First-principles data

O vacancy near the interface of the (001) face of monoclinic ZrO2 on amorphous SiO2, site in the amorphous SiO2 film, 4.9 Å off interface 1, CN = 2 (Si)
functional: HISS
remark: one site in one model; a metastable level in HSE06; the same calculation in HSE06 missed its lab check
(+2/+1) charge transition level above the VBM of monoclinic ZrO2: 2.63 eV
(+1/0) charge transition level above the VBM of monoclinic ZrO2: 1.85 eV